Relaxed structures from a DFT study of an O vacancy near the interface of amorphous Hf0.5Zr0.5O2 on amorphous SiO2

They can include metastable forms and reference structures, such as a clean host or a free molecule. Learned potentials proposed many of the starting structures, and made any amorphous part.

A reaction's end (H2Hf20O149Si35Zr20), relaxed in r2SCAN:
226
Lattice="11 0 0 0 11 0 0 0 24.4819" pbc="T T T"
O 7.072 3.72 0.108
Hf 8.016 7.366 0.127
Si 7.991 2.373 0.187
Zr 3.302 10.792 0.205
O 0.717 8.766 0.486
O 1.196 3.289 0.566
O 7.007 1.27 0.926
Hf 4.293 7.625 0.9
O 9.311 2.782 1.074
Zr 10.603 4.658 1.15
O 6.218 7.998 1.195
O 1.627 0.27 1.277
O 9.029 8.746 1.369
Hf 10.802 10.393 1.37
O 8.692 5.902 1.527
Zr 7.259 10.1 1.466
O 3.994 0.894 1.867
O 3.402 9.266 1.907
O 9.014 0.158 2.017
Zr 2.232 2.12 2.083
O 0.644 5.899 2.303
O 4.191 3.368 2.524
O 3.433 6.714 2.492
Hf 5.671 1.951 2.724
O 0.186 1.454 2.946
O 5.849 10.805 2.943
O 7.382 3.017 2.99
O 0.219 9.108 2.98
Hf 9.257 1.911 3.12
O 9.809 4.139 3.222
Hf 7.885 4.989 3.225
Hf 1.664 7.64 3.291
O 7.524 9.097 3.287
O 1.578 3.501 3.449
Zr 9.335 8.245 3.384
Zr 3.731 10.46 3.53
Zr 3.986 5.062 3.692
O 5.967 5.498 3.655
O 2.559 1.023 3.945
O 8.196 0.614 4.385
Zr 0.367 4.998 4.386
O 8.361 6.638 4.369
O 10.94 7.121 4.458
O 2.195 5.989 4.643
O 2.744 8.764 4.553
O 5.357 1.696 4.662
Zr 6.714 10.084 4.873
Hf 1.143 1.997 5.021
O 10.024 2.364 5.196
O 9.249 9.093 5.3
O 4.712 10.16 5.25
O 3.889 3.882 5.37
O 7.644 4.402 5.453
O 6.175 8.149 5.506
O 4.478 6.288 5.639
O 0.314 0.17 5.664
Zr 6.537 6.194 5.764
O 1.28 3.885 5.882
Zr 9.235 0.348 6.1
O 10.183 5.319 6.101
Hf 4.156 8.367 6.202
Zr 9.831 7.34 6.277
Hf 4.479 2.2 6.389
O 2.451 1.631 6.64
Zr 9.067 3.631 6.634
Hf 2.77 5.158 6.643
O 7.322 10.642 6.736
O 8.066 6.767 7.139
O 8.422 1.819 7.217
O 0.505 8.028 7.186
Zr 0.906 10.083 7.209
O 2.849 9.711 7.387
O 3.161 7.021 7.508
O 4.904 0.557 7.591
O 5.952 2.892 7.635
O 9.862 10.284 7.777
O 3.464 3.685 7.984
O 5.124 8.722 7.964
O 0.026 3.028 8.1
O 1.282 5.489 8.114
O 5.846 5.758 8.155
Zr 6.795 0.973 8.29
Zr 1.859 2.241 8.56
O 8.801 4.227 8.573
O 0.954 0.425 8.704
Hf 1.691 7.4 8.869
Hf 7.813 6.034 9.036
Hf 4.051 10.325 9.02
Hf 5.139 4.002 9.307
Zr 10.838 4.617 9.33
O 9.796 6.483 9.388
Hf 4.931 7.357 9.419
O 3.362 1.257 9.577
O 8.461 1.124 9.722
O 3.21 8.482 9.72
O 0.46 8.914 9.669
O 6.089 10.437 9.682
Zr 10.139 10.777 9.773
O 6.959 7.59 9.904
O 3.821 5.767 9.988
O 5.99 2.203 10.113
O 6.893 4.628 10.278
O 1.426 3.526 10.38
O 1.125 6.274 10.598
Hf 7.989 2.907 10.662
O 9.087 9.258 10.74
O 9.866 3.658 10.998
Zr 10.478 7.681 11.044
O 4.02 3.62 11.083
Zr 7.079 9.369 11.109
O 10.934 0.889 11.153
O 3.891 10.553 11.345
O 5.124 8.284 11.382
Hf 4.205 1.646 11.466
Hf 2.621 5.048 11.514
Hf 0.316 2.59 11.987
O 9.079 6.642 12.111
O 7.425 10.929 12.242
Si 4.211 9.286 12.293
O 2.419 1.861 12.472
O 7.848 2.471 12.54
O 0.434 8.004 12.724
O 5.443 1.544 12.973
Si 7.014 1.206 13.137
O 1.044 4.33 13.062
O 3.491 5.919 13.062
O 7.338 8.23 13.125
O 3.022 8.697 13.209
O 5.31 9.757 13.431
Si 8.493 7.117 13.515
O 0.347 1.865 13.862
Si 1.884 1.411 13.974
Si 6.191 8.677 14.242
O 2.041 10.847 14.194
Si 0.165 7.67 14.275
O 9.655 4.181 14.367
O 7.767 5.954 14.364
Si 4.31 6.076 14.434
Si 0.258 4.583 14.505
O 5.359 7.331 14.491
O 9.559 7.887 14.479
Si 2.461 9.365 14.596
O 7.406 0.924 14.678
O 5.07 4.662 14.687
O 0.465 6.161 14.723
O 2.796 2.168 15.054
O 1.148 8.609 15.15
Si 8.438 4.79 15.273
O 7.013 9.383 15.439
O 3.628 9.39 15.728
O 3.417 6.337 15.789
O 0.718 3.9 15.896
O 7.223 3.871 15.867
Si 7.564 10.88 15.881
Si 5.607 4.003 16.071
O 4.937 2.574 16.421
O 9.093 10.943 16.428
Si 3.41 2.055 16.543
O 9.198 5.428 16.546
O 0.236 1.479 16.962
O 6.627 0.303 17.118
O 3.293 0.564 17.116
Si 0.845 2.986 17.218
Si 3.733 10.009 17.245
O 5.07 4.963 17.291
Si 4.1 6.273 17.262
O 2.443 2.935 17.513
Si 9.921 0.734 17.578
O 5.127 7.503 17.564
Si 8.876 5.814 18.07
O 7.533 6.673 18.116
O 2.658 9.173 18.129
Si 5.824 10.402 18.197
O 9.044 1.919 18.293
O 2.982 6.494 18.419
O 0.072 3.543 18.545
O 10.104 6.686 18.62
Si 6.338 7.566 18.65
O 6.744 9.122 18.637
O 10.313 10.686 18.752
O 8.639 4.47 18.933
Si 9.594 3.191 19.15
Si 2.611 7.921 19.151
O 5.73 0.301 19.546
O 1.155 7.793 19.77
H 3.839 3.369 19.864
Si 10.637 7.339 19.986
O 5.904 7.064 20.135
H 4.482 3.264 20.221
Si 9.765 10.278 20.225
O 3.65 8.312 20.345
O 9.794 8.67 20.373
O 8.247 10.779 20.429
Si 6.83 0.497 20.708
O 9.555 2.865 20.751
O 7.064 2.075 20.905
O 10.494 6.229 21.168
Si 4.744 7.48 21.2
O 10.714 10.984 21.333
Si 8.246 2.822 21.716
O 3.966 6.196 21.787
O 7.719 4.299 22.096
O 6.2 10.901 22.067
O 5.408 8.406 22.372
O 0.938 1.907 22.706
Si 10.658 6.604 22.743
O 1.029 7.528 22.696
Si 0.344 0.38 22.756
O 2.548 4.128 22.881
O 5.159 4.174 22.891
Si 3.848 5.124 23.006
O 1.648 10.316 23.006
O 8.47 2.034 23.136
Si 6.103 9.687 23.097
O 9.401 7.448 23.238
Si 6.661 4.617 23.289
Si 1.933 2.821 23.618
Si 1.547 8.726 23.615
O 6.758 6.157 23.663
O 10.772 5.357 23.788
O 7.494 9.338 23.853
O 10.401 0.111 24.009
O 3.139 8.662 23.955
O 3.076 1.816 24.189
O 3.866 5.956 24.384
O 5.255 10.222 24.397

A reaction's end (H2Hf20O149Si35Zr20), relaxed in r2SCAN:
226
Lattice="11 0 0 0 11 0 0 0 24.4819" pbc="T T T"
O 7.056 3.72 0.061
Hf 7.942 7.379 0.125
Si 7.99 2.387 0.157
Zr 3.243 10.771 0.227
O 0.688 8.706 0.44
O 1.156 3.315 0.568
O 7.011 1.277 0.899
Hf 4.242 7.596 0.897
O 9.295 2.801 1.067
Zr 10.574 4.676 1.164
O 6.152 8.042 1.173
O 1.523 0.28 1.276
O 8.991 8.77 1.344
Hf 10.747 10.312 1.268
Zr 7.254 10.136 1.445
O 8.635 5.931 1.541
O 3.951 0.879 1.877
O 3.371 9.275 1.897
O 9.038 0.182 1.994
Zr 2.2 2.129 2.085
O 0.613 5.925 2.316
O 4.193 3.364 2.503
O 3.393 6.706 2.496
Hf 5.659 1.957 2.715
O 0.189 9.097 2.942
O 5.845 10.819 2.923
O 0.211 1.601 3.017
O 7.374 3.015 2.985
Hf 9.261 1.932 3.117
O 9.794 4.162 3.228
Hf 7.851 4.996 3.233
Hf 1.646 7.655 3.308
O 7.516 9.118 3.27
Zr 9.312 8.244 3.38
O 1.667 3.583 3.455
Zr 3.717 10.471 3.538
Zr 3.936 5.035 3.688
O 5.931 5.484 3.653
O 2.55 1.032 3.956
O 8.211 0.623 4.38
Zr 0.36 5.019 4.393
O 8.334 6.646 4.371
O 10.925 7.14 4.473
O 2.731 8.789 4.56
O 5.35 1.703 4.654
O 2.181 6.017 4.67
Zr 6.719 10.099 4.868
Hf 1.139 2.029 5.029
O 10.012 2.393 5.227
O 4.717 10.174 5.249
O 9.233 9.097 5.295
O 3.894 3.893 5.386
O 7.625 4.409 5.461
O 6.178 8.166 5.51
O 4.471 6.309 5.648
O 0.313 0.197 5.665
Zr 6.524 6.206 5.77
O 1.276 3.905 5.889
Zr 9.235 0.374 6.109
O 10.174 5.335 6.112
Hf 4.164 8.385 6.217
Zr 9.83 7.361 6.294
Hf 4.482 2.203 6.394
Zr 9.052 3.654 6.641
O 2.46 1.642 6.655
Hf 2.777 5.174 6.655
O 7.322 10.665 6.733
O 8.064 6.772 7.145
O 8.424 1.837 7.237
O 0.516 8.053 7.183
Zr 0.919 10.108 7.205
O 2.859 9.717 7.41
O 3.18 7.034 7.526
O 4.903 0.568 7.611
O 5.959 2.898 7.641
O 9.878 10.305 7.781
O 3.475 3.692 7.999
O 5.135 8.729 7.978
O 0.064 3.035 8.133
O 1.296 5.51 8.112
O 5.863 5.769 8.171
Zr 6.797 0.987 8.305
Zr 1.889 2.248 8.59
O 8.821 4.229 8.603
O 0.978 0.432 8.715
Hf 1.706 7.421 8.865
Hf 7.834 6.047 9.048
Hf 4.058 10.334 9.049
Hf 5.158 4.012 9.322
Zr 10.871 4.631 9.344
O 9.83 6.508 9.349
Hf 4.946 7.372 9.445
O 3.38 1.249 9.633
O 8.485 1.128 9.73
O 3.228 8.493 9.744
O 0.483 8.934 9.671
O 6.092 10.449 9.696
Zr 10.169 10.801 9.782
O 6.971 7.603 9.914
O 3.853 5.769 9.998
O 6.023 2.214 10.122
O 6.913 4.643 10.289
O 1.466 3.539 10.404
Hf 8.035 2.929 10.645
O 1.152 6.282 10.592
O 9.115 9.275 10.741
O 9.911 3.674 11.017
Zr 10.501 7.691 11.025
O 4.05 3.624 11.104
Zr 7.103 9.375 11.104
O 10.972 0.91 11.169
O 5.148 8.313 11.43
O 3.929 10.566 11.442
Hf 4.25 1.652 11.516
Hf 2.665 5.066 11.533
Hf 0.361 2.607 12.012
O 9.075 6.615 12.021
O 7.436 10.916 12.261
Si 4.256 9.298 12.389
O 2.476 1.879 12.537
O 7.912 2.469 12.518
O 0.453 7.957 12.717
O 5.511 1.569 13.015
O 3.609 5.949 13.035
Si 7.082 1.219 13.145
O 1.106 4.347 13.084
O 7.354 8.195 13.092
O 3.074 8.682 13.308
Si 8.489 7.045 13.437
O 5.347 9.756 13.546
O 0.397 1.911 13.902
Si 1.915 1.396 14.021
O 7.777 5.847 14.245
O 1.99 10.816 14.161
Si 0.151 7.631 14.264
Si 6.302 8.687 14.282
O 9.715 4.139 14.404
Si 4.394 6.086 14.433
O 9.538 7.804 14.424
Si 0.313 4.565 14.534
O 5.463 7.338 14.582
Si 2.409 9.357 14.644
O 7.558 0.949 14.668
O 5.096 4.636 14.695
O 0.486 6.146 14.748
O 1.075 8.609 15.149
O 2.853 2.033 15.154
Si 8.451 4.757 15.243
O 7.249 9.421 15.385
O 3.433 6.331 15.739
Si 7.972 10.873 15.778
O 7.243 3.848 15.868
O 0.811 3.912 15.926
O 3.452 9.421 15.887
Si 5.622 3.958 16.079
O 9.566 10.979 16.123
O 5.012 2.494 16.456
O 9.154 5.488 16.499
Si 3.474 1.998 16.645
H 5.351 10.474 16.837
O 0.503 1.488 17.03
O 7.436 0.288 17.24
Si 4.077 6.244 17.228
Si 0.989 3.038 17.269
O 5.038 4.922 17.276
O 3.279 0.559 17.359
Si 3.367 9.944 17.434
Si 10.143 0.711 17.477
O 5.082 7.486 17.525
O 2.589 3.019 17.552
Si 8.802 5.773 18.039
Si 6.246 10.509 17.987
O 7.413 6.545 18.134
O 2.174 9.075 18.135
O 9.264 1.894 18.203
O 2.931 6.455 18.353
H 4.373 9.65 18.449
O 6.804 9.076 18.517
O 0.179 3.597 18.573
O 9.973 6.688 18.631
Si 6.286 7.558 18.607
O 10.376 10.604 18.645
O 8.663 4.384 18.844
Si 9.69 3.171 19.108
Si 2.448 7.816 19.138
O 5.896 0.361 19.32
O 1.095 7.473 19.872
Si 10.527 7.264 20.016
O 5.829 7.141 20.107
Si 9.831 10.278 20.139
O 3.514 8.28 20.287
O 8.325 10.812 20.333
O 9.829 8.682 20.369
Si 6.891 0.501 20.59
O 9.583 2.859 20.712
O 7.093 2.069 20.87
O 10.79 0.006 21.229
O 10.284 6.196 21.216
Si 4.645 7.507 21.158
Si 8.27 2.826 21.677
O 3.912 6.2 21.764
O 6.21 10.829 21.883
O 7.719 4.298 22.052
O 5.304 8.426 22.339
Si 0.343 0.358 22.698
O 0.926 1.889 22.715
O 0.97 7.496 22.654
O 5.148 4.181 22.828
Si 10.572 6.611 22.76
O 2.533 4.11 22.874
Si 3.829 5.116 22.977
Si 6.041 9.713 23.015
O 1.637 10.285 22.983
O 8.49 2.053 23.111
Si 6.65 4.614 23.236
O 9.365 7.506 23.286
Si 1.901 2.821 23.633
O 6.743 6.155 23.622
Si 1.522 8.684 23.57
O 10.7 5.37 23.804
O 7.405 9.354 23.83
O 10.355 0.038 23.907
O 3.101 8.619 23.954
O 3.026 1.824 24.247
O 5.17 10.339 24.249
O 3.862 5.927 24.369

A reaction's end (H2Hf20O149Si35Zr20), relaxed in r2SCAN:
226
Lattice="11 0 0 0 11 0 0 0 24.4819" pbc="T T T"
O 7.068 3.721 0.122
Hf 8.011 7.37 0.133
Si 7.989 2.374 0.193
Zr 3.302 10.796 0.201
O 0.714 8.775 0.497
O 1.194 3.29 0.568
O 7.004 1.271 0.929
Hf 4.291 7.629 0.898
O 9.31 2.783 1.079
Zr 10.602 4.659 1.154
O 6.215 8.007 1.199
O 1.633 0.272 1.28
O 9.024 8.747 1.374
Hf 10.804 10.407 1.388
O 8.692 5.904 1.531
Zr 7.256 10.101 1.469
O 3.996 0.897 1.865
O 3.405 9.269 1.906
O 9.007 0.159 2.024
Zr 2.232 2.121 2.082
O 0.645 5.897 2.306
O 4.187 3.371 2.524
O 3.433 6.717 2.491
Hf 5.669 1.953 2.721
O 0.18 1.437 2.941
O 5.848 10.806 2.944
O 7.381 3.018 2.993
O 0.216 9.108 2.988
Hf 9.254 1.911 3.125
O 9.808 4.139 3.225
Hf 7.886 4.989 3.225
Hf 1.661 7.638 3.292
O 7.522 9.098 3.294
O 1.564 3.492 3.449
Zr 9.332 8.244 3.387
Zr 3.732 10.46 3.527
Zr 3.99 5.068 3.69
O 5.969 5.501 3.654
O 2.559 1.024 3.944
O 8.195 0.615 4.392
Zr 0.367 4.994 4.39
O 8.361 6.637 4.372
O 10.94 7.117 4.461
O 2.196 5.986 4.642
O 2.746 8.762 4.551
O 5.358 1.693 4.659
Zr 6.712 10.087 4.877
Hf 1.144 1.995 5.024
O 10.026 2.366 5.197
O 4.71 10.162 5.25
O 9.253 9.091 5.306
O 3.892 3.88 5.365
O 7.643 4.4 5.454
O 6.174 8.15 5.511
O 4.477 6.289 5.634
O 0.315 0.169 5.665
Zr 6.538 6.194 5.765
O 1.286 3.883 5.883
Zr 9.236 0.343 6.104
O 10.185 5.314 6.109
Hf 4.156 8.369 6.2
Zr 9.835 7.338 6.281
Hf 4.481 2.198 6.385
O 2.453 1.628 6.641
Zr 9.063 3.628 6.634
Hf 2.778 5.156 6.641
O 7.325 10.637 6.741
O 8.068 6.765 7.137
O 8.422 1.817 7.216
O 0.514 8.026 7.185
Zr 0.91 10.083 7.209
O 2.853 9.71 7.381
O 3.181 7.016 7.52
O 4.907 0.557 7.591
O 5.957 2.893 7.621
O 9.869 10.283 7.781
O 3.469 3.682 7.98
O 5.127 8.733 7.963
O 0.034 3.024 8.102
O 1.292 5.487 8.108
O 5.852 5.755 8.144
Zr 6.795 0.975 8.291
Zr 1.864 2.236 8.562
O 8.8 4.215 8.584
O 0.966 0.418 8.709
Hf 1.693 7.396 8.867
Hf 7.816 6.037 9.035
Hf 4.05 10.323 9.019
Hf 5.147 3.998 9.301
Zr 10.849 4.616 9.326
O 9.803 6.481 9.37
Hf 4.925 7.35 9.402
O 3.377 1.262 9.579
O 8.475 1.123 9.713
O 3.204 8.482 9.713
O 0.462 8.908 9.671
O 6.082 10.446 9.702
Zr 10.141 10.77 9.778
O 6.955 7.59 9.895
O 3.821 5.76 9.987
O 6.012 2.21 10.09
O 6.894 4.638 10.277
O 1.441 3.52 10.383
Hf 8.015 2.92 10.627
O 1.127 6.266 10.595
O 9.079 9.239 10.722
O 9.889 3.666 10.99
Zr 10.474 7.673 11.035
O 4.036 3.616 11.083
Zr 7.068 9.358 11.117
O 10.951 0.884 11.15
O 3.873 10.546 11.346
O 5.104 8.261 11.361
Hf 4.218 1.642 11.463
Hf 2.631 5.041 11.512
Hf 0.323 2.586 11.989
O 9.086 6.609 12.098
O 7.511 10.899 12.248
Si 4.197 9.267 12.275
O 2.447 1.877 12.498
O 7.934 2.456 12.505
O 0.427 8.006 12.715
O 5.531 1.544 12.897
Si 7.097 1.197 13.104
O 1.039 4.327 13.069
O 3.494 5.915 13.067
O 7.337 8.192 13.104
O 3.024 8.698 13.228
O 5.341 9.729 13.371
Si 8.492 7.082 13.498
O 0.354 1.861 13.864
Si 1.895 1.429 13.995
Si 6.206 8.664 14.223
O 2.072 10.865 14.208
Si 0.153 7.67 14.265
O 9.65 4.179 14.383
O 7.754 5.93 14.352
Si 4.303 6.081 14.445
Si 0.253 4.587 14.511
O 5.357 7.335 14.503
O 9.545 7.866 14.464
Si 2.447 9.37 14.608
O 7.465 0.941 14.66
O 5.057 4.665 14.716
O 0.467 6.167 14.718
H 4.729 0.203 14.984
O 2.773 2.2 15.095
O 1.117 8.629 15.14
H 5.08 0.816 15.183
Si 8.427 4.786 15.284
O 7.025 9.398 15.404
O 3.407 6.354 15.796
O 3.588 9.379 15.763
O 0.709 3.917 15.909
O 7.209 3.877 15.893
Si 7.59 10.887 15.862
Si 5.594 4.027 16.109
O 9.114 10.938 16.426
O 4.907 2.614 16.494
Si 3.381 2.078 16.589
O 9.181 5.444 16.55
O 0.228 1.499 16.977
O 6.66 0.311 17.106
O 3.246 0.586 17.165
Si 0.826 3.009 17.236
O 5.069 5.007 17.316
Si 4.088 6.308 17.272
Si 3.715 10.036 17.265
Si 9.918 0.743 17.585
O 2.419 2.965 17.554
O 5.111 7.541 17.569
Si 8.854 5.826 18.075
O 7.519 6.696 18.115
O 2.655 9.205 18.171
Si 5.829 10.429 18.181
O 9.027 1.923 18.292
O 2.97 6.523 18.428
O 0.038 3.57 18.552
O 10.086 6.689 18.63
O 6.738 9.147 18.637
Si 6.327 7.592 18.651
O 10.309 10.699 18.764
O 8.603 4.478 18.93
Si 9.563 3.202 19.15
Si 2.598 7.941 19.175
O 5.729 0.333 19.526
O 1.136 7.808 19.779
Si 10.619 7.348 19.993
O 5.893 7.088 20.135
Si 9.753 10.287 20.232
O 3.629 8.318 20.379
O 9.773 8.678 20.376
O 8.237 10.797 20.43
Si 6.816 0.508 20.704
O 9.531 2.875 20.75
O 7.043 2.084 20.923
O 10.484 6.236 21.174
Si 4.737 7.482 21.211
O 10.699 10.984 21.347
Si 8.23 2.829 21.725
O 3.972 6.185 21.785
O 6.18 10.886 22.049
O 7.71 4.306 22.111
O 5.404 8.395 22.392
O 0.929 1.91 22.709
Si 10.652 6.606 22.749
O 1.021 7.532 22.705
Si 0.334 0.384 22.766
O 2.542 4.128 22.878
O 5.151 4.169 22.909
Si 3.842 5.122 23.011
O 1.639 10.32 23.011
O 8.465 2.039 23.142
Si 6.099 9.686 23.097
O 9.393 7.448 23.244
Si 6.651 4.618 23.305
Si 1.927 2.822 23.618
Si 1.539 8.732 23.624
O 6.745 6.158 23.683
O 10.768 5.359 23.792
O 7.492 9.343 23.852
O 10.398 0.12 24.026
O 3.133 8.668 23.956
O 3.073 1.818 24.186
O 3.851 5.96 24.384
O 5.254 10.229 24.395

A reaction's end (H2Hf20O149Si35Zr20), relaxed in r2SCAN:
226
Lattice="11 0 0 0 11 0 0 0 24.4819" pbc="T T T"
O 3.98 5.852 0.015
O 7.099 3.733 0.088
Hf 8.052 7.392 0.115
Si 8.065 2.421 0.214
Zr 3.309 10.75 0.297
O 0.807 8.655 0.489
O 1.201 3.304 0.566
O 7.096 1.287 0.924
Hf 4.346 7.573 0.967
O 9.358 2.845 1.13
Zr 10.63 4.706 1.161
O 6.259 8.022 1.228
O 1.573 0.264 1.338
Hf 10.809 10.269 1.26
O 9.077 8.749 1.38
O 8.709 5.881 1.462
Zr 7.317 10.137 1.489
O 3.993 0.882 1.92
O 3.442 9.271 1.938
O 9.141 0.191 2.007
Zr 2.261 2.163 2.101
O 0.622 5.978 2.34
O 4.237 3.345 2.481
O 3.416 6.724 2.539
Hf 5.708 1.956 2.74
O 5.884 10.832 2.947
O 7.422 3.013 2.987
O 0.238 9.123 2.981
O 0.283 1.713 3.053
Hf 9.313 1.953 3.138
O 9.821 4.201 3.249
Hf 7.862 5.002 3.161
Hf 1.674 7.671 3.326
O 7.585 9.165 3.302
O 1.79 3.695 3.425
Zr 9.369 8.279 3.445
O 5.924 5.471 3.59
Zr 3.727 10.496 3.568
Zr 3.893 4.999 3.662
O 2.591 1.085 3.989
O 8.322 6.654 4.294
O 8.242 0.632 4.383
Zr 0.361 5.063 4.405
O 10.934 7.167 4.534
O 2.739 8.826 4.579
O 5.394 1.734 4.68
O 2.184 6.057 4.694
Zr 6.73 10.132 4.883
Hf 1.147 2.06 5.032
O 10.006 2.41 5.23
O 4.728 10.213 5.265
O 3.91 3.924 5.391
O 7.597 4.421 5.396
O 9.25 9.089 5.365
O 6.172 8.201 5.463
O 4.478 6.34 5.641
O 0.312 0.235 5.657
Zr 6.52 6.233 5.652
O 1.282 3.928 5.867
Zr 9.236 0.409 6.13
O 10.154 5.346 6.118
Hf 4.164 8.413 6.205
Hf 4.485 2.233 6.402
Zr 9.822 7.356 6.38
Zr 8.992 3.68 6.6
Hf 2.791 5.213 6.649
O 2.458 1.666 6.662
O 7.327 10.689 6.746
O 7.992 6.749 7.103
O 8.408 1.864 7.243
O 0.524 8.1 7.213
Zr 0.932 10.147 7.188
O 2.864 9.766 7.351
O 4.902 0.598 7.589
O 3.21 7.051 7.567
O 5.942 2.927 7.669
O 9.884 10.343 7.795
O 3.449 3.73 8
O 1.264 5.543 8.04
O 5.122 8.788 7.952
O 0.032 3.038 8.088
O 5.791 5.759 8.225
Zr 6.786 1.013 8.307
O 8.786 4.278 8.536
Zr 1.862 2.275 8.572
O 1 0.426 8.734
Hf 1.667 7.433 8.876
Hf 7.757 6.042 9.039
Hf 4.035 10.381 9.016
Zr 10.819 4.658 9.248
O 9.789 6.575 9.186
Hf 5.101 4.029 9.35
Hf 4.874 7.386 9.367
O 3.38 1.328 9.585
O 3.159 8.559 9.69
O 0.42 8.931 9.733
O 6.069 10.484 9.671
O 8.426 1.131 9.755
O 6.909 7.643 9.832
Zr 10.157 10.784 9.793
O 3.754 5.829 10.037
O 5.957 2.23 10.159
O 6.879 4.628 10.295
O 1.396 3.586 10.361
O 1.044 6.253 10.508
Hf 7.945 2.892 10.714
O 9.053 9.295 10.761
Zr 10.355 7.635 10.945
O 9.803 3.738 10.957
O 10.89 0.975 11.137
O 3.976 3.675 11.135
Zr 7.028 9.375 11.066
O 5.06 8.313 11.314
O 3.888 10.606 11.332
Hf 4.164 1.69 11.503
Hf 2.571 5.109 11.546
O 8.807 6.557 11.799
Hf 0.256 2.701 11.927
Si 4.101 9.272 12.223
O 7.289 10.842 12.34
O 2.345 1.898 12.444
O 7.839 2.385 12.578
O 0.311 7.536 12.648
O 2.761 8.679 12.9
O 5.396 1.562 13.016
O 7.148 8.085 13.001
O 0.991 4.387 13.059
Si 6.949 1.163 13.201
O 3.405 5.928 13.16
Si 8.255 6.89 13.262
O 5.107 9.638 13.477
O 1.421 10.734 13.636
Si 1.687 1.294 13.836
O 0.256 2.025 13.832
O 7.61 5.657 14.079
Si 10.935 7.393 14.201
Si 6.106 8.596 14.192
Si 1.969 9.338 14.178
O 9.328 7.572 14.27
O 9.626 4.084 14.444
Si 0.234 4.45 14.548
Si 4.258 6.014 14.52
O 5.323 7.253 14.575
O 4.984 4.569 14.689
O 7.308 0.889 14.755
O 0.366 6.024 14.902
O 0.755 8.572 14.906
O 2.701 1.6 15.029
Si 8.327 4.711 15.199
O 7.038 9.3 15.303
O 3.03 9.545 15.335
O 7.174 3.725 15.798
O 0.798 3.744 15.889
O 3.475 6.258 15.945
Si 7.457 10.773 15.898
Si 5.557 3.816 16.008
O 4.901 2.36 16.216
Si 3.442 1.713 16.457
O 8.918 5.552 16.452
O 8.962 10.859 16.504
H 4.928 9.182 16.656
Si 3.581 9.685 16.825
O 0.185 1.319 16.887
O 6.433 0.044 17.11
O 3.534 0.273 17.152
Si 0.905 2.77 17.17
O 5.077 4.684 17.312
O 2.495 2.605 17.426
Si 4.217 6.063 17.385
Si 9.902 0.603 17.593
O 5.316 7.213 17.724
O 2.712 8.82 17.886
Si 8.942 5.744 18.049
O 9.121 1.774 18.427
O 0.212 3.352 18.525
O 10.27 6.518 18.54
O 7.717 6.63 18.51
Si 5.952 10.359 18.487
O 3.117 6.266 18.561
H 4.576 9.966 18.697
O 10.363 10.53 18.714
O 8.784 4.326 18.794
O 6.834 9.034 18.822
Si 6.435 7.467 18.863
Si 2.692 7.755 19.106
Si 9.736 3.092 19.162
O 6.153 0.484 19.599
O 1.234 7.689 19.73
Si 10.719 7.221 19.923
Si 9.935 10.167 20.235
O 5.931 6.998 20.331
O 3.68 8.28 20.296
O 9.88 8.556 20.324
O 8.499 10.77 20.649
O 9.762 2.949 20.793
Si 7.121 0.578 20.854
O 7.314 2.156 21.022
O 10.549 6.162 21.151
O 0.019 10.845 21.241
Si 4.726 7.519 21.278
Si 8.481 2.935 21.795
O 3.912 6.293 21.938
O 6.351 10.997 22.143
O 7.903 4.399 22.158
O 5.39 8.542 22.365
O 1.064 7.532 22.645
Si 0.488 0.302 22.711
O 1.035 1.847 22.716
Si 10.693 6.599 22.714
O 5.256 4.231 22.791
O 2.638 4.091 22.923
Si 3.916 5.115 23.062
Si 6.133 9.764 23.13
O 1.792 10.266 23.071
O 8.689 2.136 23.208
O 9.433 7.445 23.212
Si 6.739 4.663 23.27
Si 1.648 8.648 23.62
Si 1.977 2.8 23.655
O 6.771 6.203 23.666
O 10.829 5.383 23.792
O 7.512 9.361 23.892
O 10.459 10.975 23.883
O 3.222 8.559 24.003
O 3.089 1.808 24.3
O 5.272 10.305 24.411
